DFT results

[DFT (LDA)] Pb2 Se1 Te1 (space group P4mm): atomic volume = 30.1 A^3/atom
[DFT (PBEsol)] 2H-silicon carbide (space group P63mc), under +2.25% shear between [0001] and [1-100]: avg. NN distance rNN = 1.878 Å, shortest Si–X distance (X in the first shell) = 1.877 Å, largest Si–ligand distance in the first coordination shell = 1.897 Å